Formula	Symmetry	Case	Method	Remark	Volume [A^3/atom]
CaAu5	F-43m	-	HSE06	-	19.9
Al₃As₂BN₂	P3m1, #156	-	rMS-RPBEl	-	15.0
AlBN2	P-4m2	at 2 GPa	PBEsol	-	8.0
Mg2Pb2SSe3	P3m1	-	SCAN	-	31.0
ordered Mg₀.₁₂₅Zn₀.₈₇₅S₀.₆₂₅Se₀.₃₇₅	P3m1, #156	-	optB88-vdW	-	22.1
Co₄AgRuAl₄ intermetallic	P2/m, #10	-	HSE06	doubtful	13.8
Ru₂InSn intermetallic	P4/mmm, #123	-	r2SCAN	-	16.3
ordered Cd₀.₇₅Zn₀.₂₅Se₀.₂₅Te₀.₇₅	Cm, #8	-	r2SCAN	-	31.8
Pd₄Sn intermetallic	P2/m, #10	-	HISS	doubtful: it relaxed to a cell whose proportions differ from the given one's by over 8%	17.3
Ba2CaF6	Immm	-	PBEsol	-	17.2
ordered Ca₂Pd₂Mg₀.₅Zn₀.₅	C2/m, #12	-	PBEsol	-	21.4
TiIr2Ga	Fm-3m	-	PBEsol	-	14.2